When the (Si_C–Be_C) defect complex in cubic diamond (C) (ground-state configuration in each charge state) is calculated with DD-r²SCAN, the Ω_rel for q = -1 with EF at the valence-band maximum is 11.4 Å3, the relaxation volume in charge state -1 with the Fermi level at the conduction band minimum is 10.5 Å3, the change in formation energy per unit tensile biaxial strain in the (001) plane for charge state -1 with the Fermi level at the valence band maximum is -594 meV/%, the rate of change of the formation energy with uniaxial-stress tensile strain along [110], q = -1, Fermi energy at the valence band edge, lowest value over orientations is -363 meV/% and the formation energy change per unit tensile strain under [110] uniaxial stress, highest value over orientations, q = -1, EF at the valence band maximum is -225 meV/%.

When the (V_Al–Ge_Al) defect complex in AlAs (aluminum arsenide) (at the energy minimum of the migration path) is calculated with HSE06 (remark: not checked against measurements), the Ω_rel for q = -2 with EF at the valence-band maximum is -12.2 Å3 and the relaxation volume in charge state -2 with the Fermi level at the conduction band minimum is -5.4 Å3.

We ran DD-r²SCAN on Lu on Hf's site next to Y on Hf's site in monoclinic HfO2 (space group P21/c) (in its lowest form at each charge) (remark: not checked against measurements) and found that its defect relaxation volume for q = 0 is 12.2 Å3, its biaxial strain coefficient of the formation energy, (001) plane, tensile strain positive, charge state q = 0 is -271 meV/% and its strain derivative of the defect formation energy under uniaxial tension along [100], charge state 0 is -128 meV/%.

When interstitial Pt in CuAu-I ordered InGaAs2 (space group P-4m2) (an ordered alloy, in the lowest form on its migration path) is calculated with PBEsol (remark: a rival form or path lies close; not checked against measurements), the defect relaxation volume for q = 0 is 18.4 Å3.

We ran r2SCAN on the (Y_Hf–Sc_Hf) defect complex in ordered Hf0.5Zr0.5O2 (space group No. 7) (chemically ordered alloy, most stable configuration at every charge state) (remark: not checked against measurements) and found that its defect relaxation volume for q = 0 is 12.5 Å3, its biaxial strain coefficient of the formation energy, (001) plane, tensile strain positive, charge state q = 0 is -166 meV/% and its strain derivative of the defect formation energy under uniaxial tension along [100], charge state 0 is -4 meV/%.

We ran r2SCAN on the (V_Ca–La_Ca) defect complex in fluorite CaF2 (ground-state configuration in each charge state) (remark: not checked against measurements) and found that its defect relaxation volume for q = 0 is 14.9 Å3.

When the (V_Ge–As_Ge) defect complex in Ge (ground-state configuration in each charge state) is calculated with HSE06, the defect relaxation volume for q = 0 is -16.9 Å3, the (dE_f/dε_∥)_min over orientations, (001) biaxial strain, tension positive, q = 0 is 65 meV/%, the largest (most positive or least negative) strain derivative of the formation energy among defect orientations, (001) biaxial tension, q = 0 is 168 meV/%, the rate of change of the formation energy with uniaxial-stress tensile strain along [110], q = 0, lowest value over orientations is -1 meV/% and the dE_f/dε for uniaxial stress ∥ [110] (ε > 0 in tension, q = 0, max. over orientations) is 165 meV/%.

We ran r2SCAN on B bound to the Ir vacancy in IrO2 (iridium oxide) (space group No. 136) (B adjacent to 3 O) (remark: rough, from a coarse k-mesh) and found that its trace of the relaxation volume tensor is -4.4 Å3.

We ran DD-r²SCAN on the (F_i–Al_Si) defect complex in 4H-SiC (ground-state configuration in each charge state) (remark: not checked against measurements) and found that its defect relaxation volume for q = 0 is 12.6 Å3, its biaxial strain coefficient of the formation energy, (001) plane, tensile strain positive, charge state q = 0 is -188 meV/%, its rate of change of the formation energy with uniaxial-stress tensile strain along [100], q = 0, lowest value over orientations is -77 meV/% and its dE_f/dε for uniaxial stress ∥ [100] (ε > 0 in tension, q = 0, max. over orientations) is -71 meV/%.

We ran r2SCAN on the Os_Zn defect in ZnO (zinc oxide) (ground-state configuration in each charge state) (remark: not checked against measurements) and found that its Ω_rel for q = +3 with EF at the valence-band maximum is 18.2 Å3, its relaxation volume in charge state +3 with the Fermi level at the conduction band minimum is 23.1 Å3, its change in formation energy per unit tensile biaxial strain in the (001) plane for charge state +3 with the Fermi level at the valence band maximum is -254 meV/%, its rate of change of the formation energy with uniaxial-stress tensile strain along [100], q = +3, Fermi energy at the valence band edge, lowest value over orientations is -68 meV/% and its formation energy change per unit tensile strain under [100] uniaxial stress, highest value over orientations, q = +3, EF at the valence band maximum is -64 meV/%.

When the (V_Ta–Re_Ta) defect complex in theta-TaN (space group No. 187) (at the energy minimum of the migration path) is calculated with r2SCAN (remark: a rival form or path lies close; not checked against measurements), the trace of the relaxation volume tensor is -6.2 Å3.

When the (Zn_Ga–Be_Ga) defect complex in beta-Ga2O3 (space group No. 12) (ground-state configuration in each charge state) is calculated with HSE06 (remark: not checked against measurements), the defect relaxation volume for q = 0 is 1.0 Å3, the biaxial strain coefficient of the formation energy, (001) plane, tensile strain positive, charge state q = 0 is -41 meV/% and the strain derivative of the defect formation energy under uniaxial tension along [100], charge state 0 is -27 meV/%.

We ran DD-r²SCAN on the (H_i–N_O) defect complex in hexagonal GeO2 (ground-state configuration in each charge state) (remark: not checked against measurements) and found that its Ω_rel for q = +1 with EF at the valence-band maximum is 2.0 Å3 and its relaxation volume in charge state +1 with the Fermi level at the conduction band minimum is 9.5 Å3.

When the P_i defect in IrSi (iridium silicide) (space group No. 62) (lowest-energy site, P kicks out Si and occupies its site, P coordinated by 6 Ir and 2 Si, host Si displaced off-lattice) is calculated with r2SCAN (remark: rough, from a coarse k-mesh), the trace of the relaxation volume tensor is 13.8 Å3.

We ran r2SCAN on the rearranged defect that replaces one Si with C in PdSi (palladium silicide) (space group No. 62) and found that its relaxation volume in a 192-site supercell is -0.1 Å3, its separation between the defect atom and its nearest Si neighbour is 1.85 angstrom and its QTAIM charge of the C defect atom is -2.73 e.

When the (H_i–Sn_In) defect complex in InP (indium phosphide) (ground-state configuration in each charge state) is calculated with HSE06 (remark: the pair may not be bound), the Ω_rel for q = +2 with EF at the valence-band maximum is 17.0 Å3, the relaxation volume in charge state +2 with the Fermi level at the conduction band minimum is 45.4 Å3, the lowest (most negative or least positive) strain derivative of the formation energy among defect orientations, (001) biaxial tension, charge state +2, Fermi level at the valence band maximum is -82 meV/%, the (dE_f/dε_∥)_max over orientations, (001) biaxial strain, tension positive, q = +2, EF = E_VBM is -62 meV/%, the rate of change of the formation energy with uniaxial-stress tensile strain along [110], q = +2, Fermi energy at the valence band edge, lowest value over orientations is -57 meV/% and the formation energy change per unit tensile strain under [110] uniaxial stress, highest value over orientations, q = +2, EF at the valence band maximum is -22 meV/%.